Simulation summary

Q: What does r2SCAN+rVV10 give for the reaction SiH3CH3(g) → SiH2CH3* + H* (dissociative adsorption) at the two atoms of one dimer (bare Si and bare Si) on clean Si(001)-2×1 (2.36 nm² cell)?
A: The bond distance of the new Si-Si bond in the product state is 2.34 Å and the product-state bond length of the newly formed H–Si bond is 1.49 Å.